DFT results

In the lab, NbCl5 (monoclinic, C2/m) shows a formation enthalpy of -797.5 kJ/mol (298 K).
Task: estimate the PET-OMat-S (machine-learned potential) result for NbCl₅ (niobium chloride) in No. 87 (remark: doubtful: it includes the strain energy of another functional's geometry).
Answer: formation energy from the elements -1.3 eV atom⁻¹

Task: estimate the PBE result for TaTi3Ge4Si4 in C2 (remark: doubtful: it includes the strain energy of another functional's geometry).
Answer: formation energy from the elements -0.4 eV atom⁻¹

Task: estimate the PBE result for CoNiAl2 in P4/mmm.
Answer: formation energy from the elements -0.6 eV atom⁻¹

Task: estimate the optB88-vdW result for SSe₂TeW₂ in No. 8 (remark: doubtful: it includes the strain energy of another functional's geometry).
Answer: formation energy from the elements -0.5 eV atom⁻¹

Q: What does SevenNet-l3i5 (machine-learned potential) give for Na₂ZnSe₂ (sodium zinc selenide) in No. 14?
A: The formation energy from the elements is -0.9 eV atom⁻¹.

When BiSe (P-3m1) is measured, the formation enthalpy is -46.1 kJ/mol (298.15 K).
Task: estimate the PET-OMAD-S (machine-learned potential) result for BiSe (bismuth selenide) in No. 216 (remark: doubtful: it includes the strain energy of another functional's geometry).
Answer: formation energy from the elements 0.2 eV atom⁻¹

Task: estimate the WC result for ScAl₃O₆ (scandium aluminum oxide) in No. 146 (remark: doubtful: it includes the strain energy of another functional's geometry).
Answer: formation energy from the elements -3.3 eV atom⁻¹

Task: estimate the LDA result for EuZnSiSe4 in Ama2.
Answer: formation energy from the elements -1.0 eV atom⁻¹

Q: What does SCAN give for InAl₃O₆ (indium aluminum oxide) in No. 8 (remark: doubtful: it includes the strain energy of another functional's geometry)?
A: The formation energy from the elements is -2.9 eV atom⁻¹.

Task: estimate the LAK result for PbAl₂SnO₆ (lead aluminum tin oxide) in No. 121 (remark: doubtful: it includes the strain energy of another functional's geometry).
Answer: formation energy from the elements -2.3 eV atom⁻¹

Task: estimate the PBEsol result for Ge₂O₆TiZr in No. 25.
Answer: formation energy from the elements -2.3 eV atom⁻¹

Q: What does PBEsol give for Pb₂S₂SeZn in No. 156?
A: The formation energy from the elements is -0.5 eV atom⁻¹.

Q: What does PET-OMAD-S (machine-learned potential) give for LaYPt₄Si₄ (lanthanum yttrium platinum silicide) in No. 65?
A: The formation energy from the elements is -1.1 eV atom⁻¹.

Q: What does PBEsol give for Co₂OS in No. 156?
A: The formation energy from the elements is -0.6 eV atom⁻¹.

Q: What does PBEsol give for Ga2In3P5 in Imm2?
A: The formation energy from the elements is -0.3 eV atom⁻¹.

Task: estimate the PBE result for Br₃N₃Pb₂Zr₂ in No. 25.
Answer: formation energy from the elements -0.5 eV atom⁻¹

Task: estimate the PBEsol result for Sr2Co2O5 in P4/mmm (spins ferromagnetic).
Answer: formation energy from the elements -2.1 eV atom⁻¹

Task: estimate the PBE result for CoNiSi (cobalt nickel silicide) in No. 216.
Answer: formation energy from the elements 0.0 eV atom⁻¹

Task: estimate the LDA result for intermetallic NiFe in No. 221.
Answer: formation energy from the elements 0.1 eV atom⁻¹

Q: What does MACE-MPA-0 (machine-learned potential) give for V₃AlC₂ (vanadium aluminum carbide) in No. 194?
A: The formation energy from the elements is -0.6 eV atom⁻¹.

Task: estimate the PBEsol result for Re3Mn3In2C2 in P4mm (remark: not the ground state).
Answer: formation energy from the elements 0.2 eV atom⁻¹

Q: What does PBEsol give for GaNaP₂S₇ in No. 5 (remark: doubtful: it includes the strain energy of another functional's geometry)?
A: The formation energy from the elements is -0.5 eV atom⁻¹.

Task: estimate the r²SCAN result for BrHg₂I in No. 107.
Answer: formation energy from the elements -0.5 eV atom⁻¹

Task: estimate the PBEsol result for Ni₄InGe (nickel indium germanide) in No. 187.
Answer: formation energy from the elements -0.2 eV atom⁻¹